With HSE, we obtain for interstitial O near the interface of amorphous Al2O3 on amorphous InGaZnO4 (0.8 Å into the amorphous InGaZnO4 from interface 1, bonded to 1 O at charge +2, bonded to 1 Al + 1 Ga + 1 Zn at charge -2) (remark: one site in one model; this method missed its lab check) an isotropic O-17 hyperfine coupling of the atom with the most spin (charge state +1) of -54.4 MHz.

Calculations on an IrAl(001)/PbTiO$_{3}$(001)/IrAl(001) capacitor (P4mm film, Ir-terminated electrodes) under short-circuit boundary conditions (16 cation planes thick, ending in TiO2 below and PbO above, CsCl-type IrAl strained to fit the film, abrupt single-domain model, polarized away from the top interface) with r2SCAN+rVV10 (remark: not checked against measurements) yield a mean out-of-plane polar cation-anion offset in the bulk of 0.41 Å.